{"compound": "WTa3C4", "space_group": "Pm-3m", "method": "PET-OMAD-S (machine-learned potential)", "remark": "doubtful: the cell and its end members may not have kept one structure", "alloy formation enthalpy from the Fm-3m parent compounds TaC and WC [meV atom⁻¹]": 4.741}